DFT results

C10H10Cl2CuN2 (P21/c) by r²SCAN+rVV10 => electron DOS effective mass 15 m_e, Nc at 300 K 1.4e+21 per cm³, energy of the next same-spin conduction band above the lowest conduction band 0.00 eV, effective mass (holes) 15 m_e, DOS effective mass m*_DOS (holes) 8.4 m_e, effective density of states for holes at T = 300 K 6.1e+20 per cm³
Li2Mn5O10 (P-1) by r²SCAN+U => electron DOS effective mass 5.9 m_e, Nc at 300 K 3.6e+20 per cm³, energy of the next same-spin conduction band above the lowest conduction band 0.01 eV, effective mass (holes) 8.3 m_e, DOS effective mass m*_DOS (holes) 10 m_e, effective density of states for holes at T = 300 K 8e+20 per cm³
Cs2IrNiO6 (P-3m1) by r²SCAN+U => electron DOS effective mass 17 m_e, Nc at 300 K 1.7e+21 per cm³, energy of the next same-spin conduction band above the lowest conduction band 0.00 eV, effective mass (holes) 6.9 m_e, DOS effective mass m*_DOS (holes) 8.1 m_e, effective density of states for holes at T = 300 K 5.7e+20 per cm³
Cs2GaO10P3 (P21/c) by r2SCAN => electron DOS effective mass 0.50 m_e, Nc at 300 K 8.9e+18 per cm³, spacing of the two lowest CBs 1.10 eV, effective mass (holes) 14 m_e, DOS effective mass m*_DOS (holes) 8.2 m_e, effective density of states for holes at T = 300 K 5.9e+20 per cm³
Al3C3Y (P63/mmc) by r2SCAN => electron DOS effective mass 0.86 m_e, Nc at 300 K 2e+19 per cm³, spacing of the two lowest CBs 0.16 eV, effective mass (holes) 0.37 m_e, DOS effective mass m*_DOS (holes) 0.53 m_e, effective density of states for holes at T = 300 K 9.6e+18 per cm³
C13H16N2O9 (P21) by r²SCAN+rVV10 => electron DOS effective mass 19 m_e, Nc at 300 K 2.2e+21 per cm³, spacing of the two lowest CBs 0.00 eV, effective mass (holes) 49 m_e, DOS effective mass m*_DOS (holes) 17 m_e, effective density of states for holes at T = 300 K 1.8e+21 per cm³
Bi2CaCdK2 (Ibam) by r²SCAN+rVV10 => electron DOS effective mass 0.13 m_e, Nc at 300 K 1.2e+18 per cm³, spacing of the two lowest CBs 0.44 eV, effective mass (holes) 1.2 m_e, DOS effective mass m*_DOS (holes) 2.4 m_e, effective density of states for holes at T = 300 K 9.3e+19 per cm³
C8H8CuN10O4 (P21/c) by r²SCAN+rVV10 => electron DOS effective mass 20 m_e, Nc at 300 K 2.2e+21 per cm³, energy of the next same-spin conduction band above the lowest conduction band 0.00 eV, energy separation to the opposite-spin conduction band minimum 1.13 eV, effective mass (holes) 15 m_e, DOS effective mass m*_DOS (holes) 16 m_e
BRbS4Th (P21/m) by r2SCAN => electron DOS effective mass 3.7 m_e, Nc at 300 K 1.8e+20 per cm³, spacing of the two lowest CBs 0.23 eV, effective mass (holes) 0.79 m_e, DOS effective mass m*_DOS (holes) 2.1 m_e, effective density of states for holes at T = 300 K 7.7e+19 per cm³
GeK4O4 (P-1) by r2SCAN => electron DOS effective mass 0.46 m_e, Nc at 300 K 7.9e+18 per cm³, spacing of the two lowest CBs 1.58 eV, effective mass (holes) 10 m_e, DOS effective mass m*_DOS (holes) 8.0 m_e, effective density of states for holes at T = 300 K 5.7e+20 per cm³
C20H36BrCuN4 (I-4m2) by r²SCAN+rVV10 => electron DOS effective mass 5.8 m_e, Nc at 300 K 3.5e+20 per cm³, spacing of the two lowest CBs 0.00 eV, DOS effective mass m*_DOS (holes) 14 m_e, effective density of states for holes at T = 300 K 1.3e+21 per cm³, VB1–VB2 splitting 0.04 eV
B2GeO8Tb2 (Pbcn) by r2SCAN => electron DOS effective mass 0.69 m_e, Nc at 300 K 1.4e+19 per cm³, spacing of the two lowest CBs 0.18 eV, effective mass (holes) 4.7 m_e, DOS effective mass m*_DOS (holes) 7.6 m_e, effective density of states for holes at T = 300 K 5.3e+20 per cm³